Simulation summary

Within DFT (r2SCAN), Y12Ni6Ge (space group Im-3) is found to have an elastic stiffness constant C11 of 95.9 GPa, an elastic stiffness constant C12 of 42.2 GPa and an elastic stiffness constant C44 of 23.8 GPa.
Within DFT (r2SCAN), Te3V2 (space group P2_1/m) is found to have an elastic stiffness constant C44 of 36.3 GPa, an elastic stiffness constant C55 of 36.0 GPa, an elastic stiffness constant C66 of 32.2 GPa, an elastic stiffness constant C15 of 1.1 GPa, an elastic stiffness constant C25 of 4.3 GPa and an elastic stiffness constant C35 of 2.9 GPa.
Within r2SCAN+rVV10, Cs2SSe2Si (space group C2/m) is found to have an elastic stiffness constant C44 of 5.2 GPa, an elastic stiffness constant C55 of 10.2 GPa, an elastic stiffness constant C66 of 2.4 GPa, an elastic stiffness constant C15 of 6.0 GPa, an elastic stiffness constant C25 of -0.7 GPa and an elastic stiffness constant C35 of -2.2 GPa.
KS8V5 (space group Cm) was studied in DFT (r2SCAN), where its elastic stiffness constant C44 equals 45.8 GPa, its elastic stiffness constant C55 equals 35.8 GPa, its elastic stiffness constant C66 equals 44.3 GPa, its elastic stiffness constant C15 equals 0.9 GPa, its elastic stiffness constant C25 equals 6.3 GPa and its elastic stiffness constant C35 equals 12.5 GPa.